Compound; Space group; System; Functional; Remark; Result
hexagonal gallium nitride; P63mc, #186; In substituting for Ga at an extrinsic stacking fault (ESF) on (0001), net charge 0 e; r²SCAN; -; "indium Bader net charge at the nearest site to the fault plane 1.56 e; dNN(In), site closest to fault plane 2.106 angstrom; Bader charge on In in the bulk-like region far from the fault 1.58 e; shortest bond length of In in the bulk-like region away from the fault 2.106 angstrom; V_rel (far from the fault) 7.5 Å³"
bixbyite In2O3; Ia-3; Cl on O's site, charge +1, atom: In with 5 O at 2.07 to 2.20 Å and 1 Cl at 2.49 Å, 2.5 Å from the defect; r²SCAN; -; "ground-state Bader charge of In 1.90 e; Δq_Bader(In) relative to the pristine bulk -0.04 e"
bare amorphous InGaZnO4; -; "surface In atom (bonded to 3 O, and to C of the adsorbate; 0.6 Å below the adsorbate-free surface's top heavy atom) beside reacted InEt3 (split into C4H10In (on O) and C2H5 (on In)), coverage 0.86 per nm²"; r2SCAN on r2SCAN+rVV10 geometries; "one small patch, and a learned potential made the glass; other products may be lower"; "ground-state Bader charge of In 1.61 e; final-state Bader charge of In, including the core-hole charge 2.01 e"
individual In atom on free-standing graphene with a pore-6 defect (six atoms of one ring removed), its 6 edge atoms each decorated with a single H; -; as adsorbed; r2SCAN+rVV10; -; "In Bader charge 0.51 e; Hirshfeld-partitioned spin magnetization on In 0.26 Bohr magnetons; net spin magnetization 1 Bohr magnetons; nearest-neighbour In–C distance 2.71 angstrom"
In/1T-SnS2 monolayer with one upper-face S monovacancy (one In atom, no substrate); -; as adsorbed, incident from above; r2SCAN+rVV10; -; "In Bader charge 0.61 e; Hirshfeld-partitioned spin magnetization on In 0.00 Bohr magnetons; net spin magnetization 1 Bohr magnetons; nearest-neighbour In–S distance 2.89 angstrom; nearest-neighbour In–Sn distance 3.05 angstrom"
interstitial In in amorphous SiO2; -; charge +1 e, most stable site in each amorphous cell, cell-averaged; r²SCAN; a learned potential made the glass; "In Bader charge 0.92 e; net spin magnetization 0 Bohr magnetons"
one In atom on free-standing monolayer 1H-WSe2 with O in place of one Se of the upper face; -; where it lands from above; r2SCAN+rVV10; -; "In Bader charge 0.78 e; nearest-neighbour In–O distance 2.26 angstrom"
cubic cadmium telluride; F-43m, #216; indium replacing cadmium at the intrinsic stacking fault on the (111) plane, net charge +1 e; r²SCAN; -; "indium Bader net charge at the nearest site to the fault plane 0.87 e; dNN(In), site closest to fault plane 2.829 angstrom; Bader charge on In in the bulk-like region far from the fault 0.87 e; shortest bond length of In in the bulk-like region away from the fault 2.828 angstrom"